First-principles data

DFT-r2SCAN gives Mo at a (11-22)[1-100] STGB in hcp Ru (solute in place of Ru, solute density per area 4.23 nm⁻²) a min. Mo-Ru interatomic distance, d_min of 2.64 Å, a Bader partial charge on the Mo solute of 0.83 e and an extra boundary-normal displacement of the grains compared with the clean boundary (positive = expansion) of 0.03 Å.